## AgBSSe (space group No. 24)
DFT-r2SCAN results
mean atomic volume: 17.5 Å^3/atom

## CuAlCo (space group No. 107)
MACE-MPA-0 (machine-learned potential) results
mean atomic volume: 11.8 Å^3/atom

## CaSrNI (space group No. 187)
DFT-r2SCAN results
min. optical phonon freq. at Γ (imag. as negative): 49.07 cm^-1
isotropic average of the lattice thermal conductivity tensor at 300 K: 2.972 W/mK
in-plane (⊥ c) lattice thermal conductivity at 300 K: 3.376 W/mK
κ_ph ∥ c at 300 K: 2.162 W/mK
isotropic average of the lattice thermal conductivity tensor at 300 K in the absence of isotopic disorder: 2.976 W/mK

## MgBaAsF (space group No. 129)
TM results
mean atomic volume: 22.6 Å^3/atom